| formula | symmetry | functional | result |
|---|---|---|---|
| Ag9Al2Ga | P4/mmm, tetragonal | DFT-r2SCAN | modulus of the aluminum nuclear quadrupole coupling e²Qq/h 0.327 MHz; highest NQR transition frequency for Al 0.098 MHz |
| HfInRu2 | P4/mmm, tetragonal | DFT-r2SCAN | modulus of the hafnium nuclear quadrupole coupling e²Qq/h 415 MHz; highest NQR transition frequency for Hf 88.8 MHz; principal EFG component Vzz at the In site -3.20 ×10²¹ V/m²; (Vxx − Vyy)/Vzz at the In site 0.00; modulus of the indium nuclear quadrupole coupling e²Qq/h 59.7 MHz; highest NQR transition frequency for In 9.94 MHz |
| RuS2 | Pnnm | DFT-r2SCAN | modulus of the sulfur nuclear quadrupole coupling e²Qq/h 26.1 MHz; highest NQR transition frequency for S 13.1 MHz |
| AsEuLiS3 | P21/c, monoclinic | DFT-r2SCAN | modulus of the europium nuclear quadrupole coupling e²Qq/h 61.9 MHz; highest NQR transition frequency for Eu 18.3 MHz; principal EFG component Vzz at the As site -18.4 ×10²¹ V/m²; (Vxx − Vyy)/Vzz at the As site 0.25; modulus of the arsenic nuclear quadrupole coupling e²Qq/h 138 MHz; highest NQR transition frequency for As 69.9 MHz |
| LiS3ScSr | P21/m, monoclinic | DFT-r2SCAN | modulus of the strontium nuclear quadrupole coupling e²Qq/h 16.2 MHz; highest NQR transition frequency for Sr 2.55 MHz; principal EFG component Vzz at the Sc site -1.44 ×10²¹ V/m²; (Vxx − Vyy)/Vzz at the Sc site 0.59; modulus of the scandium nuclear quadrupole coupling e²Qq/h 7.68 MHz; highest NQR transition frequency for Sc 1.59 MHz |
| Ag2ClHS | P4mm, tetragonal | r2SCAN+rVV10 | modulus of the chlorine nuclear quadrupole coupling e²Qq/h 7.25 MHz; highest NQR transition frequency for Cl 3.62 MHz |
| AlGa2Ir2NiV3 | Amm2, orthorhombic | DFT-r2SCAN | modulus of the gallium nuclear quadrupole coupling e²Qq/h 24.9 MHz; highest NQR transition frequency for Ga 12.7 MHz; principal EFG component Vzz at the Al site 1.64 ×10²¹ V/m²; (Vxx − Vyy)/Vzz at the Al site 0.49; modulus of the aluminum nuclear quadrupole coupling e²Qq/h 5.81 MHz; highest NQR transition frequency for Al 1.67 MHz |
| EuNaO4V | Cmcm, orthorhombic | DFT-r2SCAN | modulus of the europium nuclear quadrupole coupling e²Qq/h 136 MHz; highest NQR transition frequency for Eu 40.6 MHz; principal EFG component Vzz at the V site 1.36 ×10²¹ V/m²; (Vxx − Vyy)/Vzz at the V site 0.58; modulus of the vanadium nuclear quadrupole coupling e²Qq/h 1.71 MHz; highest NQR transition frequency for V 0.353 MHz |
| AcGeS4Tl | P21/m, monoclinic | r2SCAN+rVV10 | modulus of the germanium nuclear quadrupole coupling e²Qq/h 15.9 MHz; highest NQR transition frequency for Ge 2.51 MHz |
| CuGeSiTi | P4/nmm, tetragonal | DFT-r2SCAN | modulus of the copper nuclear quadrupole coupling e²Qq/h 6.86 MHz; highest NQR transition frequency for Cu 3.43 MHz; principal EFG component Vzz at the Ge site 10.9 ×10²¹ V/m²; (Vxx − Vyy)/Vzz at the Ge site 0.00; modulus of the germanium nuclear quadrupole coupling e²Qq/h 51.7 MHz; highest NQR transition frequency for Ge 8.62 MHz |
| Cs2AuVS4 | Fddd | r2SCAN+rVV10 | modulus of the vanadium nuclear quadrupole coupling e²Qq/h 0.817 MHz; highest NQR transition frequency for V 0.170 MHz; principal EFG component Vzz at the S site 7.29 ×10²¹ V/m²; (Vxx − Vyy)/Vzz at the S site 0.70; modulus of the sulfur nuclear quadrupole coupling e²Qq/h 12.2 MHz; highest NQR transition frequency for S 6.60 MHz |
| AlHf2Mn2 | P4/mbm, tetragonal | DFT-r2SCAN | modulus of the manganese nuclear quadrupole coupling e²Qq/h 18.2 MHz; highest NQR transition frequency for Mn 5.38 MHz; principal EFG component Vzz at the Al site 2.63 ×10²¹ V/m²; (Vxx − Vyy)/Vzz at the Al site 0.00; modulus of the aluminum nuclear quadrupole coupling e²Qq/h 9.32 MHz; highest NQR transition frequency for Al 2.80 MHz |
| Fe4Ge4Hf2Sc | Immm, orthorhombic | DFT-r2SCAN | modulus of the hafnium nuclear quadrupole coupling e²Qq/h 886 MHz; highest NQR transition frequency for Hf 189 MHz; principal EFG component Vzz at the Fe site -3.90 ×10²¹ V/m²; (Vxx − Vyy)/Vzz at the Fe site 0.18 |
| FePdPtRh | I-4m2, tetragonal | DFT-r2SCAN | modulus of the palladium nuclear quadrupole coupling e²Qq/h 23.9 MHz; highest NQR transition frequency for Pd 7.17 MHz |
| AsLaPd | P63/mmc, hexagonal | DFT-r2SCAN | modulus of the arsenic nuclear quadrupole coupling e²Qq/h 62.7 MHz; highest NQR transition frequency for As 31.3 MHz |
| BGeNb3 | Cmcm, orthorhombic | DFT-r2SCAN | modulus of the boron nuclear quadrupole coupling e²Qq/h 0.249 MHz; highest NQR transition frequency for B 0.128 MHz |